First-principles data

crystal	space group	theory	Im ε<sub>inter</sub> at ħω = 0.5 eV	Im ε<sub>inter</sub> at ħω = 0.75 eV	Im ε<sub>inter</sub> at ħω = 1 eV	Im ε<sub>inter</sub> at ħω = 1.25 eV	Im ε<sub>inter</sub> at ħω = 1.5 eV	Im ε<sub>inter</sub> at ħω = 2 eV
InCo<sub>4</sub>Ti<sub>3</sub>	P4/mmm	DFT-r2SCAN	28	27	14	16	18	30